First-principles data

Compound  Symmetry  System  Functional  Remark  Result
ZrO2:(Mg,Ta) in the polar Pca2₁ phase, on 6.25% and 12.5% of cation sites respectively  -  mechanically free, single SQS configuration Zr26Ta4Mg2O64, uniform polarization flip, spacer layers turn polar and polar layers turn into spacers  r2SCAN+rVV10  the band's highest image may be no saddle; another path to the same state is lower  volume per cation site at the transition state 36.01 Å³; calculated Eg (at the transition state) 4.45 eV
C on Ga's site with added H near the interface of Al2O3 on GaN(0001)  -  3.3 Å into the GaN from interface 1, the Ga face, (0001), of GaN against Al2O3  HISS  one site in one model; shallow levels aren't counted; the passivant doesn't stay bonded at the defect; includes a wider rearrangement of the stack  thermodynamically stable charge state for EF at the GaN valence band maximum 4 e; stable defect charge state at EF = EC of GaN 0.00 e
B1 N1  F-43m  H_{i}-C_{B} complex, charge +1, spin 1/2, about C3v symmetry, nucleus: N with 4 B at 1.53 to 1.57 Å, 3.69 Å from the atom with the most spin, mean of 3 alike  hybrid DFT (HSE06)  -  isotropic ¹⁴N hfcc 3.32 MHz; axial part b of the ¹⁴N hyperfine interaction (A∥ = a_iso + 2b) 0.48 MHz; ¹⁴N quadrupole coupling constant e²qQ/h 0.14 MHz; ηQ 0.55; Voronoi spin population of the atom 0.007 electrons; spin-up minus spin-down s occupation in the atom's PAW sphere 0.001 electrons
reaction H2* + Br* → HBr* + H* on Sc/Si-terminated ScSi(010) (axes c < a < b)  -  -  r2SCAN+rVV10//rev-vdW-DF2  the same calculation in rev-vdW-DF2 missed its lab check; probably too high; no saddle, and the path may rise further  energy barrier of the proposed pathway from the isolated adsorbed reactants 2.20 eV
polar Pca2₁ ZrO2 containing Be on 3.12% of cation sites together with compensating O-site vacancies on 1.56% of O sites  -  lattice-matched to the polar phase's (001) plane under +2% biaxial strain, own minimum-energy orientation, cation disorder from a single Zr31BeO63 SQS  r2SCAN+rVV10  not checked against measurements  total energy difference with respect to the Pca2_1 ferroelectric film -3.0 meV per formula unit
amorphous In-Zn oxide (In:Zn = 1:5)  -  Zn atom (bonded to 4 O; 3.69 Å from the defect) at an O vacancy holding one H (charge +1; as H on metal; the missing O was bonded to 4 Zn; nearest metals Zn at 1.9 Å, Zn at 2.0 Å, Zn at 2.0 Å, Zn at 2.6 Å and In at 3.0 Å)  LAK on r2SCAN geometries  such values missed their lab check; a learned potential made the glass  electric quadrupole interaction constant C_Q(⁶⁷Zn) -38.4 MHz
Zn_6 cluster on β-Si3N4(10-10) with 4.5 NH2 and 4.5 NH groups per nm²  -  without surface reaction  DFT (PBEsol)  the same calculation in r2SCAN+rVV10 missed its lab check; a lower structure may have been missed; the flat form may be barely stable, or a saddle  total energy difference, heaped or upright configuration minus flat-lying configuration -1.83 eV
Te diffusion along the coincidence interface of Rh(111) with Al-terminated α-Al2O3(0001)  -  matched at 3:1 surface cells, rotated by 30°, Al2O3 strained by -2.2% and -2.2%  RPBE  the same calculation in r2SCAN missed its lab check; an idealized interface; the cell's two interfaces act on each other across the thin layer  vacancy-mediated migration barrier of substitutional Te on Rh sites along [-101], as an Te–vacancy pair 1.75 eV; vacancy-mediated migration barrier of substitutional Te on Rh sites along [1-21], as an Te–vacancy pair 1.75 eV
aqueous oxidation of the Si-H bond of Si-H on the dimer of a nine-atom cage cut from Si(100) and capped with H (a cluster model of silicon) by peracetic acid  -  3 extra explicit waters, c(etchant) = 1 mol/L, oxidation in one step  ωB97M-V/C-PCM//B3LYP-D4  this method missed its lab check  free-energy barrier relative to infinitely separated reactants, Si-O forms, H-O forms, Si-H breaks, O-O breaks, H transfer, 25 °C 148.4 kJ mol⁻¹
am-InGaZnO4 with a surface OH concentration of 6.9 per nm²  -  surface Ga atom (bonded to 3 O, and to N of the adsorbate; 1.1 Å below the adsorbate-free surface's top heavy atom) beside reacted SiH2(NEt2)2 (turned into C8H23N2Si (with H from the slab, on Ga and O)), surface concentration Γ = 0.43 nm⁻²  PBEsol ΔSCF on r2SCAN+rVV10 geometries  its lab check passed, but had no case like this; one small patch, and a learned potential made the glass; the surface is metastable, as it has a lower form; other products may be lower  Ga 2p3/2 core-level shift with respect to the substrate line 0.46 eV
TiO2 (anatase, 16 f.u.) with Zn on 1 of the Ti sites and 2 H in interstitial positions  -  stress-free P1 structure, lowest-energy arrangement identified, parent anatase axes, a ≤ b  DFT (PBEsol)  not checked against measurements; includes local shifts around the defects  site-averaged Ti polar displacement δa 0.014 Å; average polar shift of Ti in the b direction 0.005 Å; average Ti polar off-centering along c 0.002 Å; ionic polarization P_ion (nominal charges) 1.5 μC/cm²
gas-phase dissociative electron attachment e⁻ + NbF5(PMe3) → NbF4(PMe3) + F⁻  -  -  PBE0-D3(BJ)//ωB97X-D3(BJ)  not checked against measurements  reaction threshold energy from thermochemistry at 0 K 2.02 eV
Ta2C  P-3m1  B migration by the interstitial mechanism  RPBE on rescaled r2SCAN geometries  not checked against measurements; a lower path may have been missed  activation barrier for 3D migration neglecting zero-point vibrational energy 3.64 eV; activation energy for three-dimensional migration including r2SCAN zero-point energy 3.60 eV
amorphous In-Ga-Zn oxide (In:Ga:Zn = 1:1:2)  -  Ga atom (bonded to 4 O; 3.17 Å from the defect) at an O vacancy (charge +2; the missing O was bonded to 1 In and 2 Ga; nearest metals Ga at 1.8 Å, In at 2.4 Å, Ga at 2.7 Å, Ga at 3.2 Å and In at 3.6 Å)  LAK on r2SCAN geometries  such values missed their lab check; a learned potential made the glass  ⁷¹Ga NMR quadrupolar coupling parameter C_Q 19.6 MHz
cubic diamond (C)  -  Cr_{C}, charge 0, spin 1, about Td symmetry, nucleus: C with 4 C at 1.52 to 1.55 Å, 3.92 Å from the atom with the most spin, mean of 12 alike  hybrid DFT (HSE06)  -  carbon-13 contact hyperfine coupling -0.70 MHz; anisotropic ¹³C HFC A_aniso (A∥ = A_iso + 2A_aniso) 0.23 MHz; Voronoi spin population of the atom -0.002 electrons; Np↑ − Np↓ in the atom's PAW sphere -0.001 electrons
amorphous In-Ga-Zn-O (In:Ga:Zn = 3:1:2)  -  In atom (neighbours O at 2.08, 2.13, 2.21, 2.30 and 2.30 Å; H at 2.09 Å; nearest metal Zn at 3.16 Å; 2.07 Å from the defect) at an O vacancy holding two H (charge 0; as two H on metals; the missing O was bonded to 4 In; nearest metals In at 2.1 Å, In at 2.2 Å, In at 2.5 Å, In at 2.5 Å and Ga at 3.6 Å)  DFT (r2SCAN)  such values missed their lab check, which had only other elements; a learned potential made the glass  ¹¹⁵In nuclear quadrupole coupling constant (C_Q) 225 MHz; asymmetry parameter η of the electric field gradient tensor 0.69